{"compound": "C21H13ClO", "space_group": "P-1", "method": "r2SCAN+rVV10", "3p-projected electron count per Cl site in the occupied bands": 5.1, "normalized first moment of the occupied Cl 3p projected density of states about the VBM [eV]": -3.61}
{"compound": "orthorhombic NpAcO5", "space_group": "#71", "method": "r2SCAN shifted to the HSE06 gap", "direct-transition absorption onset at α = 1 × 10⁴ cm⁻¹ [eV]": 3.80, "calculated onset energy in excess of the band gap Eg [eV]": 0.78, "direct-transition absorption onset at α = 10 × 10⁴ cm⁻¹ [eV]": 3.89, "direct optical absorption coefficient α at λ = 589 nm [per μm]": 0.00, "ideal PCE at 0.5 μm absorber thickness (direct transitions only) [%]": 0.6}